A slab model of the (11-20) surface of ScYRb2S4 (about 8 Å thick, with Na for the outermost Rb) was studied in MS0, where its ionisation energy equals 4.59 eV.
Within r²SCAN+rVV10, substitutional Pb on the Ti site in Ti2Cl3I3 [Amm2, No. 38] (1 in 8) (remark: doubtful: the cells may differ in a second way, such as a distortion that only some of them made, so their differences needn't come from the stated change) is found to have a net spin magnetisation per cell of 6 μ_B and a maximum atom-resolved spin moment of 1.013 μ_B.
Within DFT-LDA, a BiMnCa2O6(010) slab [C2/m, No. 12] (11.1 Å film) (remark: not the ground state; doubtful: it includes the strain energy of another functional's geometry) is found to have a surface formation energy of 0.84 J/m².
TiCu3Ag5 [Imm2] was studied in PBEsol+DMFT, where its highest long-lived on-site d-electron moment in the paramagnetic (PM) phase equals 0.953 μ_B, its instantaneous d-shell moment (maximum over sites) equals 1.861 μ_B and its quasi-particle mass in units of the bare band mass equals 1.520.